{"compound": "ilmenite-type LiNbO3", "space_group": "R-3", "system": "-1% biaxial strain in the (11-20) plane", "method": "HSE06", "frequency of the lowest Γ-point optical mode (negative values denote imaginary frequencies) [cm-1]": 173.6}
{"compound": "orthorhombic Al₃BP₃Sb", "space_group": "No. 25", "method": "r2SCAN", "formation energy [eV/atom]": -0.3}
{"compound": "monoclinic Cs₂KInBr₄", "space_group": "No. 10", "system": "at 4.5 GPa", "method": "PBEsol", "atomic volume [Å^3/atom]": 33}
{"compound": "tetragonal BaRu₂Sn₂", "space_group": "No. 139", "method": "r2SCAN", "DOS near EF (about ±0.2 eV) [states/eV per atom]": 0.372}
{"compound": "Ba2FeH6", "space_group": "Fm-3m", "method": "MS-B86bl", "remark": "doubtful", "electron band mass [m_e]": 1.31}
{"compound": "monoclinic P₄O₂S₂TeSe", "space_group": "No. 8", "method": "rVV10", "atomic volume [Å^3/atom]": 20}
{"compound": "rhombohedral Pb₂Cd₂S₃Se", "space_group": "No. 166", "system": "+2.4% shear strain between [1-100] and [0001]", "method": "LDA", "computed E_gap [eV]": 0.3}
{"compound": "tetragonal GaAlN₂", "space_group": "No. 123", "system": "+2% biaxial strain in the (100) plane", "method": "r2SCAN", "elastic strain energy [meV/atom]": 13.64, "⟨σ∥⟩ (tension positive) [GPa]": 12.04}
{"compound": "orthorhombic Mn₂PtB₂", "space_group": "No. 65", "method": "PBEsol", "remark": "doubtful: it relaxed to a cell whose proportions differ from the given one's by over 8%", "compression modulus [GPa]": 255}
{"compound": "rhombohedral Ga₂AsSb", "space_group": "No. 166", "method": "LDA", "DOS near EF (about ±0.2 eV) [states/eV per atom]": 0.447, "average vF [10⁵ m/s]": 9.842}
{"compound": "tetragonal Ba₄CuZn", "space_group": "No. 123", "method": "PET-OMat-S (machine-learned potential)", "G_Hill [GPa]": 8.83, "Hill-averaged Young's modulus [GPa]": 21.98, "elastic constant C11 [GPa]": 32.78, "elastic constant C12 [GPa]": 7.85, "elastic constant C13 [GPa]": 6.18, "elastic constant C33 [GPa]": 24.88}
{"compound": "rhombohedral BaSn₂N₂", "space_group": "No. 166", "method": "r2SCANh", "computed E_gap [eV]": 0.5}
{"compound": "orthorhombic CsK₃Cl₄", "space_group": "No. 65", "system": "+4.5% biaxial strain in the (010) plane, other dimensions held", "method": "PET-OMAD-S (machine-learned potential)", "elastic strain energy [meV/atom]": 15.37, "⟨σ∥⟩ (tension positive) [GPa]": 1.381}
{"compound": "tetragonal TiZn₂Sb", "space_group": "No. 123", "method": "PBEsol", "ρ0λ along c [10⁻¹⁶ Ω m²]": 9.550}
{"compound": "RbAu3Si", "space_group": "R3m", "system": "+1.5% biaxial strain in the (11-20) plane", "method": "PET-OMat-S (machine-learned potential)", "frequency of the lowest Γ-point optical mode (negative values denote imaginary frequencies) [cm-1]": 31.39}
{"compound": "tetragonal Rb₂MgSnSe₄", "space_group": "No. 82", "method": "PBEsol", "remark": "doubtful: the cell is unstable against strain in DFT", "elastic constant C11 [GPa]": 51.16, "elastic constant C12 [GPa]": 18.97, "elastic constant C13 [GPa]": 14.06, "elastic constant C33 [GPa]": 18.77, "elastic constant C44 [GPa]": 8.09}